First-principles data

formula & space group & system & method & remark & result \\
\hline
MoCrRu$_{4}$ZnAl & P4/mmm, #123 & - & PBEsol & - & magnetic moment 0.0 μB per atom \\
Cd6BeNiCr16S32 & Cm & (20-1) surface & r2SCAN & may be polar & surface energy 0.9 J/m^2 \\
MgVO$_{2}$ & Fd-3m, #227 & - & the RPA on the spins' coupling (on r2SCAN+U's orbitals) & - & E$_{AFM}$ − E$_{FM}$ (RPA) -215 meV per magnetic atom \\
BaTi(BO$_{3}$)$_{2}$ (barium titanium borate) & R-3, #148 & - & r2SCAN+rVV10 & - & shear modulus μ 37 GPa; Young's modulus 100 GPa \\